Calculated properties

Formula & System & Method & Remark & Effective CN of Er atoms & Maximum Er displacement from the ideal position [Å] & Mean Ta–X distance (X = bonded atom) [Å] & Minimum Ta bond distance d$_{min}$ [Å] & Effective CN of Ta atoms & Maximum Ta displacement from the ideal position [Å] \\
\hline
TiO$_{2}$ in the rutile structure with Ti partially replaced by Er and Ta (1 and 1, respectively, in 16 formula units) & most stable of the configurations tested, unstressed, monoclinic Cm & r2SCAN+rVV10 & not checked against measurements; the rutile cell can't hold a distortion that may lower it & 6 & 0.11 & 1.979 & 1.944 & 6 & 0.02 \\